DFT results

At the HSE06+D3 level, a sheet of In3Ga3SeTe5 (Cm) (1 layer) shows an energy of cleavage of 0.2 J/m2.
According to HSEsol, the (100) surface of TiNi3Al4 (I4/mmm) (9.7 Å film) has a magnetic moment per atom of 0.3 μB/atom.
At the PBEsol level, Cu4P3Se4 (P-1) shows a calculated largest E_g near the Fermi energy of 0.747 eV and a calculated occupied-unoccupied gap of 0.747 eV.
According to r2SCAN+D3(BJ)-ATM, oxygen-site sulfur (SO) in Li3SrNb4O12 (Im-3) (1 in 24) has a substitution energy E_sub of 4.0 eV.
According to PBEsol+DMFT, Zr substituting for Sc in ScNi2P2 (P-3m1) (1 in 6) has a highest long-lived on-site d-electron moment in the paramagnetic (PM) phase of 0.084 μB and a largest instantaneous d-shell moment m_inst of 1.021 μB.
At the rev-vdW-DF2 level, a two-dimensional structure of VSnS2Se2 (P2/m) (1 layer) shows a work function Φ of 5.8 eV.
At the PBEsol level, IrRhGe4 (I41/amd) (remark: without LO-TO splitting) shows a highest-frequency Γ mode without LO–TO splitting of 216 cm^-1.
According to HSE06, the (001) surface of Sn2Si5 (C2/m) (9.2 Å film, hydrogen-capped) has an EA of 3.8 eV.
At the MACE-MPA-0 (machine-learned potential) level, tellurium-site phosphorus (PTe) in CuHg2GaTe4 (I-42m) (1 in 16) shows a substitution energy E_sub of 0.4 eV.
According to TM, the (100) surface of V4WRu (Cmmm) (4.2 Å film) has a work function Φ of 4.7 eV.
At the r2SCAN level, neutral antisite magnesium on the nickel sublattice (MgNi) in MgNi2In (P4/mmm) (32-atom cell, from the pure elements) shows an E_form of 0.6 eV.
According to PET-OMAD-S (machine-learned potential), V2W6Sn (Immm) has a ΔH_f of 0.1 eV atom⁻¹.
At the PBEsol level, neutral antisite tin on the germanium sublattice (SnGe) (site 3 of 8) in SnGe4Si (P1) (24-atom cell) shows a density of states N(E) averaged over approximately E_F ± 0.4 eV of 0.061 states/eV per atom.
According to r2SCAN+D3(BJ), the (100) surface of stannite Ag2CdGeSe4 (14.7 Å film) (remark: doubtful: it includes the strain energy of another functional's geometry) has a surface energy per unit area of 0.7 J/m2.
According to HSE06, iridium-site silver (AgIr) (6-fold site) in La3Ir7Pd2 (C2/m) (1 in 21) has a density of states N(E) averaged over approximately E_F ± 0.4 eV of 0.509 states/eV per atom.
According to SCAN, Ta2Nb (P-3m1) has a density of states N(E) averaged over approximately E_F ± 0.2 eV of 1.247 states/eV per atom and an average Fermi velocity of 4.003 10⁵ m/s.